Within mTASK, a sheet of Ag2HfCl6 in P-31m (2 layers) is found to have a valence band maximum below the vacuum level of 7.0 eV. Within r2SCAN, the cristobalite-type GeO2 (100) surface in P41212 (film 7.5 angstroms in thickness) is found to have a valence band maximum below the vacuum level of 7.9 eV. the Br2 Li4 N1 Na1 (11-20) surface in R-3m (film 5.7 angstroms in thickness) was studied in r2SCAN, where its valence band maximum below the vacuum level equals 3.4 eV. Within HSE06, the K1 O6 Sc1 Ti2 (001) surface in C2/c (film 11.7 angstroms in thickness) is found to have a valence band maximum below the vacuum level of 7.0 eV. The (010) surface of SrLaAuSTe2 in Cmcm (7.2 Å film) was studied in TM, where its valence band maximum below the vacuum level equals 4.1 eV. Within r²SCAN+rVV10, a two-dimensional (2D) nanosheet of Se4 Sn1 Zr1 in Imm2 (2-layer) (remark: doubtful) is found to have a valence band maximum below the vacuum level of 5.7 eV. Within WC, the Ca1 O2 (010) surface in C2/c (film 8.9 angstroms in thickness) is found to have a valence band maximum below the vacuum level of 3.3 eV. Within HISS, the Ag1 Al1 O2 (110) surface in I-42d (film 8.7 angstroms in thickness) is found to have a valence band maximum below the vacuum level of 7.3 eV. Within PBEsol, the N2 Si1 (110) surface in Pa-3 (film 6.3 angstroms in thickness) is found to have a valence band maximum below the vacuum level of 5.5 eV. the As2 Ga1 In5 Sb4 (100) surface in C2 (film 6.7 angstroms in thickness) was studied in r²SCAN+D3(BJ)-ATM, where its valence band maximum below the vacuum level equals 4.9 eV. the F6 Ga1 Ni1 (10-10) surface in R-3 (film 7.1 angstroms in thickness) was studied in PBEsol, where its valence band maximum below the vacuum level equals 8.7 eV. The (11-20) surface of LiBa2CuP2 in P-6m2 (6.4 Å film) was studied in PBEsol, where its valence band maximum below the vacuum level equals 3.0 eV. the H4 Na2 Pd1 (101) surface in I4/mmm (film 12.3 angstroms in thickness) was studied in mTASK, where its valence band maximum below the vacuum level equals 4.8 eV. Within r²SCAN+D3(BJ)-ATM, the (100) surface of KHg2AlS4 in I222 (12.8 Å film) is found to have a valence band maximum below the vacuum level of 6.3 eV. the ordered Ge0.25Si0.75 (100) surface in Pmmn (11.7 Å slab, dangling bonds saturated with H) was studied in LDA, where its valence band maximum below the vacuum level equals 4.7 eV. The (100) surface of Ga2Al3P5 in C2 (8.6 Å film) was studied in TASK, where its valence band maximum below the vacuum level equals 5.4 eV. Within LDA, a two-dimensional (2D) nanosheet of Cd2 Cl6 Mg1 in C2/m (3-layer) is found to have a valence band maximum below the vacuum level of 8.1 eV. A (001) thin film of Hf1 O4 Sn1 (~10 Å thick, indexed on the ordered crystal's axes, outermost O replaced by S) was studied in HSEsol, where its valence band maximum below the vacuum level equals 7.3 eV. Within LDA, the Cu1 K1 Te1 (11-20) surface in P63/mmc (film 4.4 angstroms in thickness) is found to have a valence band maximum below the vacuum level of 4.0 eV. Within HISS+SOC, a two-dimensional (2D) nanosheet of Br6 Na1 Ta1 in C2/m (1-layer-thick film) is found to have a valence band maximum below the vacuum level of 8.1 eV. A two-dimensional (2D) nanosheet of ordered In0.5Ga0.5S in Cm (2-layer) was studied in HSE03 (remark: doubtful), where its valence band maximum below the vacuum level equals 5.8 eV. the Al1 O4 W1 (110) surface in C2/m (film 9.7 angstroms in thickness) was studied in r²SCAN+rVV10, where its valence band maximum below the vacuum level equals 5.6 eV. Within r²SCAN+rVV10, a sheet of Pd2SeS3 in Pc (3 layers) is found to have a valence band maximum below the vacuum level of 5.1 eV. A sheet of HgB2C8N8 in P-3m1 (2 layers) was studied in LDA, where its valence band maximum below the vacuum level equals 9.7 eV. Within HSE06, the double perovskite Sr2CeIrO6 (010) surface (film 8.8 angstroms in thickness) is found to have a valence band maximum below the vacuum level of 4.5 eV. A sheet of AlBiSe was studied in WC, where its valence band maximum below the vacuum level equals 4.3 eV. Within PBEsol, the beta-TeO3 (10-10) surface (film 5.7 angstroms in thickness) is found to have a valence band maximum below the vacuum level of 8.6 eV. Within HSE06, the (100) surface of Hg4ZnSe2Te3 in Imm2 (4.4 Å film) is found to have a valence band maximum below the vacuum level of 5.5 eV. Within HISS, the O4 W1 Zn2 (001) surface in C2/c (film 8.7 angstroms in thickness) (remark: doubtful: the cells may differ in a second way, such as a distortion that only some of them made, so their differences needn't come from the stated change) is found to have a valence band maximum below the vacuum level of 5.7 eV. the Ag2 O4 Se1 (001) surface in Fddd (film 6.3 angstroms in thickness) was studied in HSE06, where its valence band maximum below the vacuum level equals 7.9 eV. A two-dimensional (2D) nanosheet of Bi1 Cu1 Se1 Te1 was studied in LDA, where its valence band maximum below the vacuum level equals 5.2 eV. the F4 Fr2 Mg1 (100) surface in I4/mmm (film 6.3 angstroms in thickness) was studied in PBEsol, where its valence band maximum below the vacuum level equals 5.6 eV.